Calculated properties

Q: What does PBEsol + Landauer transport give for S at the Σ11 STGB (boundary plane (113), tilt axis [1-10]) in fcc Rh (interstitial, 1.19 solute atoms per nm²) (remark: the same calculation in r2SCAN missed its lab check on pure metals' clean boundaries; may not be converged)?
A: The excess specific resistance relative to the clean boundary is 0.038 fΩ m², the resistance-area product is 0.239 fΩ m², the mean electron reflection probability is 36.0 % and the conductance per area from the Landauer formula is 1.503 ×10¹⁵ S/m².